Ga3N2O2F11 [C2/m, No. 12]; r2SCAN+rVV10; formation energy per atom: -2.12 eV atom⁻¹
MoCu3Ga3 [R3]; r²SCAN; formation energy per atom: 0.12 eV atom⁻¹
LiBaN [P4/nmm, No. 129]; r2SCAN+rVV10; formation energy per atom: -0.42 eV atom⁻¹
Na3TaSeS3 [R3c, No. 161]; r2SCAN+rVV10; formation energy per atom: -1.28 eV atom⁻¹
ordered CuGaSe1.5S0.5 [C2, No. 5]; r²SCAN; formation energy per atom: -0.60 eV atom⁻¹
Na12Sr2Ca(CN2)9 [P-3m1, No. 164]; r²SCAN; formation energy per atom: -0.70 eV atom⁻¹
AgBiS2 [Pnma]; r²SCAN; formation energy per atom: -0.30 eV atom⁻¹ [lab value: AgBiS2 (phase not stated): formation enthalpy -118.6 kJ/mol (298 K, EMF)]
Ta5Ga3C [P63/mcm, No. 193]; r²SCAN; formation energy per atom: -0.47 eV atom⁻¹
Li2TiS3 [C2/m, No. 12]; r²SCAN; formation energy per atom: -1.55 eV atom⁻¹
AgRhS2 [R3m]; r2SCAN+rVV10; formation energy per atom: -0.42 eV atom⁻¹
HfZr [R-3m]; r2SCAN+D4; formation energy per atom: 0.08 eV atom⁻¹
GdTiMoO6 [Pna21, No. 33]; r2SCAN+U; formation energy per atom: -2.99 eV atom⁻¹
ordered Co2Sn3Te1.5S1.5 [R3, No. 146]; r²SCAN; formation energy per atom: -0.26 eV atom⁻¹
ordered Na0.5Li0.5Si [C2/c, No. 15]; r²SCAN; formation energy per atom: -0.07 eV atom⁻¹
Na4GaVO4 [R-3m, No. 166]; r²SCAN; formation energy per atom: -1.69 eV atom⁻¹
ordered Si3Sb1.5As0.5 [Pm, No. 6]; HSE06+D3; formation energy per atom: 0.09 eV atom⁻¹